DFT results

We ran DFT (r2SCAN) on monoclinic ordered RuAl2.25In0.75 (P2/m) (remark: doubtful: the cell and its end members may not have kept one structure) and found that its energy of mixing from RuIn3 and RuAl3 in the P42/mnm structure is 32.48 meV/atom.